Simulation summary

We ran PBEsol on AgLiBeS2 (I-4m2) and found that its effective mass of electrons is 0.20 m₀. We ran PBE on Cs2LiLuCl6 (R-3m) and found that its effective mass of electrons is 1.21 m₀. We ran PBEsol on LaPbAlTiO6 (P42/mmc) (remark: doubtful) and found that its effective mass of electrons is 1.33 m₀. We ran PBEsol on CaLa2HfO6 (P21/c) and found that its effective mass of electrons is 1.93 m₀. We ran PBE on ordered Ge0.75Si0.25O2 (R-3) (+2.4% biaxial strain in the (0001) plane) and found that its effective mass of electrons is 0.18 m₀. We ran PBEsol on Ca5OSe4 (I4/mmm) and found that its effective mass of electrons is 0.45 m₀. When Ga2AlN3 (P63mc) is calculated with PBEsol, the effective mass of electrons is 0.22 m₀. When ordered BiI0.5Br0.5 (Cm) (+3% shear strain between [100] and [010]) is calculated with PBE+D3, the effective mass of electrons is 0.28 m₀.